Calculated properties

According to HSE, S5Se2TeZn8 [P3m1, #156] (-1.5% biaxial strain in the (0001) plane) has a strong optical absorption onset E_onset at 10 μm⁻¹ of 3.967 eV, a reflectance at 589 nm of 18.75 %, a real refractive index (589 nm) of 2.528, a k (589 nm) of 0.009, a real refractive index (193 nm) of 3.062 and a k (193 nm) of 1.778.
At the EAM (force field) level, Mo3Ta4 [I4mm, #107] shows a Debye temperature from elastic constants of 317.1 K.
According to r²SCAN, Ag2MgSe4Zr [I-4, #82] (+1.2% biaxial strain in the (001) plane) has an electron band mass of 0.72 mₑ.
According to HSE, HfLu2O6Sr [R-3, #148] has a calculated minimum direct energy gap of 5.730 eV, a Hill-averaged shear modulus G_H of 67.90 GPa, a modulus of elasticity (Hill average) of 171.8 GPa, an elastic stiffness coefficient c11 of 244.3 GPa, an elastic stiffness coefficient c12 of 94.88 GPa and an elastic stiffness coefficient c13 of 55.91 GPa.
At the GGA-PBEsol level, CSSeY4 [Imma, #74] shows a volume of 23.1 Å3/atom.
At the B3PW91 level, C18H22As2O4 [P-1, #2] shows a calculated minimum direct energy gap of 4.066 eV.
At the HSEsol level, AuNi5 [C2/m] (at 16 GPa) shows a density of states N(E) averaged over approximately E_F ± 0.2 eV of 0.253 states/eV per atom, a spin polarisation in the vicinity of the Fermi level of -22.17 % and a max. atomic spin moment m_s of 1.089 μ_B.
At the DFT-LDA level, VCd3 [Pm-3m] (on the lattice of NbCd3) shows a density of states N(E) averaged over approximately E_F ± 0.2 eV of 0.748 states/eV per atom, an average Fermi velocity of 2.753 10⁵ m/s and a max. atomic spin moment m_s of 0.000 μ_B.
At the r²SCAN level, GaH6Sb [Fm-3m, #225] shows an E_f of 0.36 eV atom⁻¹.
At the r²SCAN+D3(BJ) level, O1-NiO2 [P-3m1, #164] (+0.8% uniaxial strain along [1-100]) shows an E_strained − E_unstrained of 0.677 meV/atom and a σ (uniaxial, tension positive) of 2.830 GPa.
At the r²SCAN level, Re3PtS4Te4 [R3m] shows a density of states N(E) averaged over approximately E_F ± 0.4 eV of 0.392 states/eV per atom.
According to r²SCAN+rVV10, Br4Cl2Ge3 [P-3m1, #164] (+2.4% biaxial strain in the (0001) plane) has a calculated minimum direct energy gap of 2.551 eV.
According to rigid-ion Morse (force field), Mg2ZnO3 [I4/mmm] (-1% biaxial strain in the (100) plane) has an E_strained − E_unstrained of 2.141 meV/atom and a mean in-plane stress (negative in compression) of -3.687 GPa.
According to rMS-RPBEl, Cd6Mg2S5Se3 [P3m1, #156] has a harmonic average of the effective mass of holes over crystal directions of 0.448 mₑ.
According to SCAN+rVV10, ordered PuSe0.25S0.75 [Pm-3m, #221] (+2.4% biaxial strain in the (001) plane) has a net magnetic moment μ of 2.91 μB/atom.
At the HSE level, SrLaNaSTe2 [Cmcm] shows a calculated minimum direct energy gap of 2.234 eV.
According to r²SCAN, HfZrSi2As2 [P4mm] (on the lattice of HfZrGe2As2) has an average distance from each atom to its closest neighbor of 2.707 Å and a Si-site bond length averaged over the 8 nearest neighbours of 2.731 Å.
At the HSE level, AsBi2S2 [C2/m, #12] shows a calculated minimum direct energy gap of 0.763 eV and a median optical excitation energy of 3.578 eV.
According to DD-PBE0, F5Ta [P4/n, #85] has a calculated electronic band gap of 9.90 eV.
According to evGW0@r²SCAN, Co3IrP4Ti4 [P-43m, #215] has a calculated minimum direct energy gap of 1.566 eV and a median optical excitation energy of 4.098 eV.
At the vdW-DF3-opt1 level, BiP2SbTe6 [Cm, #8] (-1.5% biaxial strain in the (100) plane) shows a density of states N(E) averaged over approximately E_F ± 0.2 eV of 0.069 states/eV per atom, an E_strained − E_unstrained of 3.041 meV/atom and a mean in-plane stress (negative in compression) of -1.060 GPa.
At the r²SCAN level, InBPAs [R3m] shows an E_f of -0.02 eV atom⁻¹.
At the PET-OMat-S (machine-learned potential) level, Ga7As6Sb [R3m] shows a Hill-averaged shear modulus G_H of 36.40 GPa, a modulus of elasticity (Hill average) of 89.89 GPa, an elastic stiffness coefficient c11 of 110.1 GPa, an elastic stiffness coefficient c12 of 32.33 GPa, an elastic stiffness coefficient c13 of 26.18 GPa and an elastic stiffness coefficient c33 of 118.9 GPa.
According to rev-vdW-DF2, a nanosheet of AlSe (+1% biaxial strain in its plane) has a calculated minimum direct energy gap of 2.671 eV.